crystal & space group & case & theory & calculated energy gap [eV] \\
\hline
trigonal In$_{2}$Al$_{2}$NP$_{3}$ & P3m1 & - & MS-B86bl & 0.0 \\
monoclinic GaBAs$_{2}$ & Cm & - & r2SCAN & 0.5 \\
cubic KBiHfTiO$_{6}$ & F$\bar{4}$3m & - & GW (G0W0 from PBE) & 1.8 \\
rhombohedral In$_{6}$Al$_{2}$Sb$_{3}$As$_{5}$ & R3m & P = 4 GPa & HSE06 & 0.3 \\
cubic Cu$_{3}$In & Fm$\bar{3}$m & - & HSE06 & 0.0 \\
triclinic BeAg2GeTe3S & P1 & in the BeAg2SnTe3S lattice & HSE06 & 1.4 \\
Ta2MoTe6 & C2/m & - & vdW-DF2 & 0.0 \\
Ba2Ta3O8 & C2/m & on the lattice of Ba2Ru3O8 & r2SCAN & 0.0 \\